Computed values

GePdY2 (Fm-3m, #225) was studied in r²SCAN+rVV10, where its density equals 6.79 g/cm^3, its signed distance to the hull of all other phases (positive above) equals 121 meV atom⁻¹, its cohesive energy of the solid equals 5.17 eV/atom and its density of states at the Fermi energy equals 0.46 per eV per atom.
Within r²SCAN, NiHf23N12 (Pmm2) is found to have a density of 13.16 g/cm^3, a signed distance to the hull of all other phases (positive above) of 126 meV atom⁻¹, a cohesive energy of the solid of 7.05 eV/atom and a density of states at the Fermi energy of 0.43 per eV per atom.
Within r²SCAN, MgRh31 (Pm-3m, #221) is found to have a density of 12.11 g/cm^3, a signed distance to the hull of all other phases (positive above) of 13 meV atom⁻¹, a cohesive energy of the solid of 5.33 eV/atom and a density of states at the Fermi energy of 1.19 per eV per atom.
AlOsSc2 (P4/mmm, #123) was studied in r²SCAN, where its density equals 7.12 g/cm^3, its signed distance to the hull of all other phases (positive above) equals -5 meV atom⁻¹, its cohesive energy of the solid equals 5.50 eV/atom and its density of states at the Fermi energy equals 0.33 per eV per atom.
In3GaTe4 (I-42m) was studied in r²SCAN+rVV10, where its density equals 6.19 g/cm^3, its signed distance to the hull of all other phases (positive above) equals 76 meV atom⁻¹, its cohesive energy of the solid equals 2.98 eV/atom and its density of states at the Fermi energy equals 0.03 per eV per atom.
Within r²SCAN, N3ScW (Cc, #9) (spin-paired calculation) is found to have a density of 7.76 g/cm^3 and a cohesive energy of the solid of 6.38 eV/atom.
Within r²SCAN, PtScSn (P-62c, #190) is found to have a density of 10.21 g/cm^3, a signed distance to the hull of all other phases (positive above) of 28 meV atom⁻¹, a cohesive energy of the solid of 5.40 eV/atom and a density of states at the Fermi energy of 0.43 per eV per atom.
LaRhBi2 (P4/nmm) was studied in r²SCAN+rVV10, where its density equals 10.34 g/cm^3, its signed distance to the hull of all other phases (positive above) equals 21 meV atom⁻¹, its cohesive energy of the solid equals 4.52 eV/atom and its density of states at the Fermi energy equals 0.57 per eV per atom.
ErAgPb (F-43m) was studied in r²SCAN, where its density equals 10.47 g/cm^3 and its density of states at the Fermi energy equals 0.126 per eV per atom.
Within r²SCAN, BaGa2Mg4 (Cmmm, #65) is found to have a density of 3.56 g/cm^3, a signed distance to the hull of all other phases (positive above) of 21 meV atom⁻¹, a cohesive energy of the solid of 2.35 eV/atom and a density of states at the Fermi energy of 0.46 per eV per atom.
Sc5SiS4 (I4/m) was studied in GGA-PBEsol, where its density equals 3.59 g/cm^3, its signed distance to the hull of all other phases (positive above) equals 25 meV atom⁻¹ and its density of states at the Fermi energy equals 0.40 per eV per atom.
Within r²SCAN, N4Sc4Zr (I4/m, #87) is found to have a density of 4.67 g/cm^3, a signed distance to the hull of all other phases (positive above) of 52 meV atom⁻¹, a cohesive energy of the solid of 6.44 eV/atom and a density of states at the Fermi energy of 0.27 per eV per atom.
Lu16O64PV15 (I-4m2, #119) was studied in r²SCAN, where its density equals 6.31 g/cm^3, its signed distance to the hull of all other phases (positive above) equals 1 meV atom⁻¹ and its cohesive energy of the solid equals 6.63 eV/atom.
MgPd8Sb2 (Immm, #71) was studied in r²SCAN, where its density equals 10.21 g/cm^3, its signed distance to the hull of all other phases (positive above) equals 8 meV atom⁻¹, its cohesive energy of the solid equals 4.07 eV/atom and its density of states at the Fermi energy equals 0.29 per eV per atom.
Within r²SCAN, Cs3IO5 (Cmcm, #63) is found to have a density of 5.05 g/cm^3, a signed distance to the hull of all other phases (positive above) of -59 meV atom⁻¹ and a cohesive energy of the solid of 3.19 eV/atom.
Within r²SCAN, C16ScTa8Ti7 (P-1, #2) is found to have a density of 9.74 g/cm^3, a signed distance to the hull of all other phases (positive above) of 15 meV atom⁻¹, a cohesive energy of the solid of 7.83 eV/atom and a density of states at the Fermi energy of 0.27 per eV per atom.
Within r²SCAN, Cu3Be (P4/mmm) is found to have a density of 7.92 g/cm^3, a signed distance to the hull of all other phases (positive above) of 11 meV atom⁻¹, a cohesive energy of the solid of 3.91 eV/atom and a density of states at the Fermi energy of 0.27 per eV per atom.
As27Ga26Re (F-43m, #216) was studied in r²SCANh, where its density equals 5.48 g/cm^3 and its signed distance to the hull of all other phases (positive above) equals 45 meV atom⁻¹.
Measurements on Cu4Na2S3 (C2/m) find a density of 4.45 g/cm³ (Ag4K2S3 type, single crystal, directly measured density). Cu4Na2S3 (C2/m, #12) was studied in r²SCAN, where its density equals 4.48 g/cm^3, its signed distance to the hull of all other phases (positive above) equals 19 meV atom⁻¹ and its cohesive energy of the solid equals 3.58 eV/atom.
Within r²SCAN, Cu3Sb2Sr (C2/m, #12) is found to have a density of 6.83 g/cm^3, a signed distance to the hull of all other phases (positive above) of 37 meV atom⁻¹, a cohesive energy of the solid of 3.48 eV/atom and a density of states at the Fermi energy of 0.24 per eV per atom.
CuKPdS5 (P21/m, #11) was studied in r²SCAN+rVV10, where its density equals 3.70 g/cm^3, its signed distance to the hull of all other phases (positive above) equals -28 meV atom⁻¹ and its cohesive energy of the solid equals 3.65 eV/atom.
Ga4HgSb4Te (R3m, #160) was studied in r²SCAN+rVV10, where its density equals 6.15 g/cm^3, its signed distance to the hull of all other phases (positive above) equals 15 meV atom⁻¹ and its cohesive energy of the solid equals 2.85 eV/atom.
CoPt2Ti (P4/mmm, #123) was studied in r²SCAN, where its density equals 14.71 g/cm^3, its signed distance to the hull of all other phases (positive above) equals -21 meV atom⁻¹, its cohesive energy of the solid equals 5.95 eV/atom and its density of states at the Fermi energy equals 0.25 per eV per atom.
Within r²SCAN, Al3CZr3 (Fd-3m, #227) is found to have a density of 5.12 g/cm^3, a signed distance to the hull of all other phases (positive above) of 79 meV atom⁻¹, a cohesive energy of the solid of 5.70 eV/atom and a density of states at the Fermi energy of 0.76 per eV per atom.
Within r²SCAN+D4, Ta3Te2 (I4/mmm, #139) is found to have a density of 11.72 g/cm^3 and a density of states at the Fermi energy of 0.46 per eV per atom.
Within r²SCAN, MnPd72Si23 (P1, #1) is found to have a density of 9.96 g/cm^3, a signed distance to the hull of all other phases (positive above) of 9 meV atom⁻¹, a cohesive energy of the solid of 4.82 eV/atom and a density of states at the Fermi energy of 0.22 per eV per atom.
K4NiO4 (P42/nmc, #137) was studied in r²SCAN, where its density equals 2.93 g/cm^3, its signed distance to the hull of all other phases (positive above) equals 32 meV atom⁻¹ and its cohesive energy of the solid equals 3.44 eV/atom.
Mo15Se19 (P63/m) was studied in r²SCAN, where its density equals 6.17 g/cm^3, its signed distance to the hull of all other phases (positive above) equals 47 meV atom⁻¹, its cohesive energy of the solid equals 4.48 eV/atom and its density of states at the Fermi energy equals 0.50 per eV per atom.
LaPd6Si4 (P-6m2, #187) was studied in DFT-LDA, where its density equals 8.89 g/cm^3, its signed distance to the hull of all other phases (positive above) equals 2 meV atom⁻¹ and its density of states at the Fermi energy equals 0.44 per eV per atom.
Within r²SCAN, N12NiSc24Zn12 (Amm2, #38) (spin-paired calculation) is found to have a density of 4.75 g/cm^3, a cohesive energy of the solid of 4.80 eV/atom and a density of states at the Fermi energy of 0.443 per eV per atom.
Within r²SCAN, AgCdInS3 (Cm) is found to have a density of 4.79 g/cm^3, a signed distance to the hull of all other phases (positive above) of 16 meV atom⁻¹ and a cohesive energy of the solid of 3.16 eV/atom.
Within r²SCAN, In18N17SeTi36 (P-3m1, #164) (spin-paired calculation) is found to have a density of 6.49 g/cm^3, a cohesive energy of the solid of 5.26 eV/atom and a density of states at the Fermi energy of 0.477 per eV per atom.